Simulation summary

crystal & space group & theory & result \\
\hline
ZnAgTi$_4$ & P4/mmm & TM & N(E) within ~0.4 eV of E$_F$ 0.769 states/eV per atom \\
Nb3Co2Mg3 & P-62m & PBEsol & C33 215.3 GPa; C44 35.32 GPa; ν$_{VRH}$ 0.346; v$_L$ (polycrystal) 5.621 km s⁻¹; polycrystalline transverse sound velocity 2.730 km s⁻¹; Debye temperature from elastic constants 360.9 K \\